r2SCAN gives BaCuAs2O7 [P21/c] a density ρ of 4.79 g/cc, a formation energy with respect to competing phases of -17 meV per atom and an E_coh per atom of 4.60 eV per atom.